DFT results

Si₂CN₄ (space group Aea2, #41), C-site P by HSE06 hybrid DFT (remark: this charge state isn't settled) -> nearest-neighbour P–N distance, charge state +1 1.49 Å, P displacement from the ideal lattice site, charge state +1 0.63 Å, nearest-neighbour P–N distance, charge state 0 1.53 Å, P displacement from the ideal lattice site, charge state 0 0.55 Å, nearest-neighbour P–N distance, charge state -1 1.58 Å, P displacement from the ideal lattice site, charge state -1 0.69 Å
RuCp2 adsorbed on amorphous Si3N4 with 4.3 NH2 and 4.3 NH per nm², coverage 0.86 per nm², intact by r²SCAN+rVV10 (remark: one small patch, and a learned potential made the glass; the surface is metastable, as it has a lower form) -> total Bader charge summed over the adsorbate atoms, net of nuclear charge 0.00 e, VL shift upon adsorption -0.13 eV